Calculated properties

compound  space group  system  functional  remark  result
FeSeS  P2₁3, no. 198  -  PET-OMat-S (machine-learned potential)  without LO-TO splitting  highest Γ-point phonon frequency 363 cm⁻¹
Hf₂IrPd  C2/m, no. 12  -  SevenNet-0 (machine-learned potential)  -  enthalpy of formation -0.86 eV/atom
NbW₃S₃Se₅  P3m1, no. 156  -  MS-PBEl  -  average DOS within approximately ±0.4 eV of the Fermi level 0.257 states/eV per atom
Ba3Rh2O7  I4/mmm  neutral Rh vacancy, 24-atom cell  HSE06  -  average DOS within approximately ±0.4 eV of the Fermi level 0.134 states/eV per atom; DOS spin polarization near E_F -48.21 %; total magnetization of the cell 7.056 μB; highest spin moment of any atom 1.344 μB
MgPt₂Ga₂  Pmmn, no. 59  -  r2SCAN  -  volume per atom 16.7 A^3/atom
BaRhIrSn₂  I4̄m2, no. 119  (100)-oriented surface, thickness t = 4.4 Å  PET-OMat-S (machine-learned potential)  -  surface formation energy 0.75 J/m2
Ca₂GeP₂  Cmc2₁, no. 36  neutral Pᵢ center, vs. pure elements, 30 atoms/cell  PET-OMAD-S (machine-learned potential)  -  defect formation enthalpy ΔH_f 1.16 eV
NiRe2O8  P-3m1  -  HISS  -  m_h* (harmonic average over directions) 3.193 mₑ; highest spin moment of any atom 1.783 μB